## Tl2GeMoF6 (Fm-3m)
r²SCAN+U results
μ_0M_s: 0.00 T

## Cs2AgCrI6 (Fm-3m)
r²SCAN+rVV10 results
μ_0M_s: 0.00 T

## Fe4O5 (C2/m)
r²SCAN+U results
μ_0M_s: 0.00 T
energy of the lowest non-ferromagnetic order relative to the ferromagnetic state: -126 meV per magnetic atom

## CrO (R-3m)
r²SCAN+U results
μ_0M_s: 0.00 T
energy of the lowest non-ferromagnetic order relative to the ferromagnetic state: -166 meV per magnetic atom

## NdPd2O4 (I41/a)
PBE results
remark: 4f moments left out
μ_0M_s: 0.03 T
magnitude of the spin polarization at the Fermi level: 15 %
energy of the lowest non-ferromagnetic order relative to the ferromagnetic state: 1 meV per magnetic atom

## wolframite nickel(II) tungstate
r²SCAN results
μ_0M_s: 0.00 T
energy of the lowest non-ferromagnetic order relative to the ferromagnetic state: -9 meV per magnetic atom

## CoCs3F6 (I4/m)
r²SCAN+U results
μ_0M_s: 0.00 T
energy of the lowest non-ferromagnetic order relative to the ferromagnetic state: -1 meV per magnetic atom

## Mn7Cl12 (R-3m)
r²SCAN+U+rVV10 results
remark: the magnetic order is undecided
μ_0M_s: 0.68 T